First-principles data

Calculations on Ca2ZnSn2 (space group C2/m) with SevenNet-l3i5 (machine-learned potential) yield a formation energy of -0.56 eV atom⁻¹.

With vdW-DF, we obtain for LiCd2InSe4 (space group I-42m) ((001)-plane biaxial strain: +3%) a direction-averaged hole mass mh (harmonic mean) of 0.372 m_0.

Calculations on Nb3Au2 (space group I4/mmm) with HSE06 hybrid DFT yield a stiffness matrix element C33 of 284.3 GPa, a stiffness matrix element C44 of 46.91 GPa, a Poisson's ratio (Voigt–Reuss–Hill average) of 0.358, a speed of sound (longitudinal, polycrystalline) of 4.604 km s⁻¹, a transverse acoustic velocity vT in polycrystalline form of 2.168 km s⁻¹ and a Debye temperature from elastic constants of 279.6 K.

Calculations on MgAl10O16 (space group R3m) (-0.8% [1-100] uniaxial strain) with LMBJ yield a theoretical smallest direct gap of 6.907 eV.

With PET-MAD-S 1.6 (machine-learned potential), we obtain for Cs2RbZn12As9 (space group Cmmm) an atomic volume of 22.9 Å^3/atom.

With DFT-LDA, we obtain for PuSi3 (space group Pm-3m) (remark: not the ground state) a frequency of the lowest Γ-point optical mode (negative values denote imaginary frequencies) of 175.5 cm⁻¹.

With r2SCAN meta-GGA, we obtain for BeMg3Se2Te2 (space group Pmm2) a Debye temperature from elastic constants of 248.6 K.

Calculations on zirconium molybdate (space group P-3m1) (at a pressure of 1.5 GPa) with r2SCAN+rVV10 yield a direction-averaged hole mass mh (harmonic mean) of 2.332 m_0.

Calculations on Ta4C3P (space group R-3m) with r2SCAN meta-GGA yield a formation energy of -0.69 eV atom⁻¹.

With HSE06 hybrid DFT, we obtain for Au3BiTe4 (space group I4/mmm) (remark: doubtful: it includes the strain energy of another functional's geometry) a formation energy of 0.02 eV atom⁻¹.

With r2SCAN meta-GGA, we obtain for Au2InBi2 (space group P63/mmc) an atomic volume of 26.3 Å^3/atom.

With r2SCAN+D3(BJ), we obtain for AuCu (space group Pm-3m) (+2.4% biaxial strain in the (001) plane, other dimensions held) a density of states within about 0.2 eV of the Fermi energy of 0.302 states/eV per atom and a ⟨vF⟩ of 10.86 10⁵ m/s.